{"formula": "the gas-phase ion-pair formation e⁻ + Nb(OH)3 → Nb(OH)2⁺ + OH⁻ + e⁻", "xc": "CCSD(T)//ωB97X-D3(BJ)", "remark": "not checked against measurements; a ground state's spin is unsure", "0 K thermochemical limit for the reaction [eV]": 9.97}
{"formula": "Al3N4Y", "sg": "#8", "case": "substitutional W impurity at the Y site (W_Y), an ordered alloy", "xc": "DD-RSH-CAM", "free-to-bound emission linewidth at room temperature (electron capture in charge state +3) [eV]": 0.66}
{"formula": "a 6-atom Pt cluster on bare tetragonal W2N(001), of the β-Mo2N type", "case": "lowest flat-lying form", "xc": "PBEsol", "remark": "the surface is metastable, as it has a lower form", "shortest Pt-Pt distance in the cluster [Å]": 2.56, "d_min to surface W [Å]": 2.52, "net Bader charge of the cluster [e]": -3.15, "μ_spin(cluster), Hirshfeld [μB]": 0.0, "cluster adhesion energy referenced to the unrelaxed gas-phase cluster in its supported shape (positive means bound) [eV]": 25.47}
{"formula": "cyclo[CH2CHCHCHCHCH] adsorbed on Si-terminated Mo3Si(110)", "xc": "rev-vdW-DF2", "net adsorbate charge (Bader partitioning of the electron density) [e]": -1.25, "ΔΦ_ads at an area of 1.35 nm² per adsorbate [eV]": -0.57, "harmonic ν_max of the adsorbate [cm-1]": 3094}
{"formula": "gaseous TiCl3(NHtBu)", "case": "name: (tert-butylamido)trichlorotitanium", "xc": "PBE0-D3(BJ)//ωB97X-D3(BJ)", "remark": "not checked against measurements; the ion is at best metastable", "adiabatic ionization energy [eV]": 8.76}
{"formula": "reaction Al(CH3)3* → Al(CH3)2* + CH3* on Al/Ni-terminated NiAl(110) precovered with 7.5 Cl per nm²", "case": "0.94 nm² cell", "xc": "harmonic transition-state theory on rev-vdW-DF2", "remark": "this method missed its lab check on clean surfaces' barriers", "decadic logarithm of the forward rate coefficient in s⁻¹ at 200 °C": 3.4, "decadic logarithm of the forward rate coefficient in s⁻¹ at 300 °C": 4.6, "decadic logarithm of the forward rate coefficient in s⁻¹ at 400 °C": 5.4, "log10 of the unblocked reaction probability per gas-surface encounter at 300 °C (no blocking by the layer)": -7.4}
{"formula": "the gas-phase reaction Mo(cod)(CO)4 → Mo(CO)4 + cod", "case": "cod: 1,5-cyclooctadiene", "xc": "a collision-limit estimate on CCSD(T)//PBE0-D3(BJ)", "remark": "not checked against measurements", "log10 of an upper bound on the high-pressure rate constant in s⁻¹ at 200 °C": -6.0, "log10 of an upper bound on the high-pressure rate constant in s⁻¹ at 300 °C": -1.4, "log10 of an upper bound on the high-pressure rate constant in s⁻¹ at 400 °C": 1.8}
{"formula": "amorphous multicomponent oxide with In, Ga and Zn cations in a mole ratio of 1:3:2", "case": "Ga atom (bonded to 4 O at 1.81 to 1.87 Å), defect-free, quenched sample 7", "xc": "r2SCAN with semicore states", "remark": "such values missed their lab check; a learned potential made the glass; the sign means little, as η is near 1", "⁷¹Ga QCC (C_Q) [MHz]": -14.9}
{"formula": "amorphous InGaZnO4 surface at a coverage of 6.9 OH per nm²", "case": "Cl atom (in Cl3Ti; bonded to Ti, and to Ga of the surface) of the adsorbed product of the step O-H* + TiCl4 → O-TiCl3* + HCl, coverage 0.86 per nm²", "xc": "HSE06 ΔSCF on r2SCAN+rVV10 geometries", "remark": "its lab check passed, but had no case like this; one small patch, and a learned potential made the glass; the surface is metastable, as it has a lower form; the product may have lower forms", "Cl 2p3/2 core-electron binding energy (CEBE) from the adsorbate-free substrate's vacuum level on a scale anchored to one measured line [eV]": 204.22}
{"formula": "β-silicon nitride", "sg": "#176", "case": "substitutional P impurity at the N site (P_N), charge +1, spin 1/2, on the N site with 3 Si at a mean 1.73 Å, about C3h symmetry, nucleus: Si with 3 N at 1.70 to 1.71 Å and 1 P at 2.12 Å, 2.12 Å from the atom with the most spin, mean of 3 alike", "xc": "r2SCAN on HSE06 geometries", "remark": "this charge is never the stable one; the isotropic part lacks core polarization", "²⁹Si isotropic hyperfine coupling constant [MHz]": 20.2, "²⁹Si anisotropic HFCC A_aniso (A∥ = A_iso + 2A_aniso) [MHz]": 1.12}
{"formula": "elementary step *SiOC(CH3)(CHC(CH3)(O)) → *acac + *Si over Mo(110)", "case": "acac: acetylacetonate", "xc": "rev-vdW-DF2", "remark": "not checked against measurements", "reaction energy with each species adsorbed separately [eV]": -1.01}
{"formula": "InAs (indium arsenide)", "sg": "#216", "case": "(111) coherent twin boundary, a rotation twin, under 3% compressive strain along the plane's normal, counting the work against that constant stress", "xc": "LDA on r2SCAN geometries", "remark": "not checked against measurements", "planar fault energy [mJ/m²]": 21.0}
{"formula": "gas-phase dissociation InEt2Cl → InEt2 + Cl", "xc": "ωB97M-V//ωB97X-D3(BJ)", "remark": "not checked against measurements", "bond dissociation energy (BDE) at 0 K [eV]": 4.39}
{"formula": "Y-substituted GaN in the rocksalt structure (Y cation-site fraction 41.7%)", "case": "stress-free, one quasi-random Ga28Y20N48 cell", "xc": "r2SCAN+rVV10", "remark": "not checked against measurements", "lattice parameter a [Å]": 4.609}
{"formula": "Si-Si scission by HF(aq) (Si model cluster: Si(SiH3)2F-SiH3)", "case": "3 further explicit waters, etchant at 1 mol/L, associative path", "xc": "r2SCAN-D4/SMD//B3LYP-D4", "remark": "this method missed its lab check", "free energy of the pre-reaction complex with respect to the isolated reactants at 25 °C [kJ/mol]": 29.7, "ΔG(INT) vs. separated reactants (adduct, 25 °C) [kJ/mol]": 33.3, "Gibbs energy ΔG of the post-reactive complex relative to the reactants at infinite separation (25 °C) [kJ/mol]": -58.0}
{"formula": "oxidation of the Si–Si bond in the silicon cluster model Si(SiH3)F2-SiH3 by ClO⁻ in aqueous solution", "case": "3 further explicit waters, etchant at 1 mol/L, multistep oxidation", "xc": "ωB97M-V/SMD//B3LYP-D4", "remark": "this method missed its lab check", "electronic energy of the reactant complex relative to the isolated reactants [kJ/mol]": -43.1, "electronic energy of the intermediate adduct with respect to the isolated reactants [kJ/mol]": -84.2, "electronic energy of the second transition state relative to the separated reactants (Si-O forms, Si-Si breaks and O-Cl breaks) [kJ/mol]": -57.8, "electronic energy of the product complex relative to the isolated reactants [kJ/mol]": -589.2}